Computed values

Task: estimate the HSE06 hybrid DFT result for the point defect Cu_Sc in cubic scandium sesquioxide (Ia-3) (Wyckoff 8a site, 6-fold coordinated by O, mean neighbour distance 2.12 Å) (remark: this method missed its lab check on levels).
Answer: emission FWHM at 300 K for hole capture in charge state -2 0.80 eV